## ZnEt2 adsorbed on hydroxylated α-Al2O3(1-102), with 4.1 terminal OH and 4.1 bridging OH per nm², coverage 0.82 per nm², intact
rev-vdW-DF2//r2SCAN+rVV10 results
remark: not checked against measurements
Ead (negative values indicate attraction to the surface): -0.92 eV

## α-cristobalite SiO2(101) surface with 4.9 single silanol groups per nm², band of the antisymmetric N-C stretch of CH3 bonded to N (mixed with the rock of CH3 bonded to N; one mode per cell) at the reacting site before the step O-Hf(C5H5)(NMe2)(OH)* + H2O → O-Hf(C5H5)(OH)2* + HNMe2 (earlier: HfCp(NMe2)3 binds at O-H and loses NMe2 as HNMe2, then H2O replaces the grafted group's NMe2 with OH, releasing HNMe2), 1.6 nm² cell
rev-vdW-DF2 results
mean internuclear distance r of the bonds taking part in the stretch: 1.461 angstrom

## bilayer of ZrSSe (S-Zr-Se from the bottom) sliding from AbC AbC to AbC BcA stacking, sites lettered from the bottom, anions in capitals
optB86b-vdW results
remark: not checked against measurements
lattice parameter fixed to that of the isolated monolayer: 3.708 angstrom
change in the electrostatic potential rise from the vacuum below to the vacuum above: -55.2 mV
switchable vertical polarization in 2D (half the absolute difference in areal dipole density between the two states): 0.244 pC/m

## SiH(CH3)3 adsorbed on Mo(110) with an Br precoverage of 5.3 nm⁻², 1.12 nm² cell
rev-vdW-DF2 results
remark: the layer rearranges into a higher form than its reference, and a lower one may exist
total net Bader charge summed over the adsorbate atoms: 0.00 e
work function shift upon adsorption: -0.51 eV
highest adsorbate normal-mode frequency (harmonic approximation): 3041 1/cm